Calculated properties

## RbSeF5 (Pnma, #62)
r²SCAN results
electron effective mass: 1.30 electron masses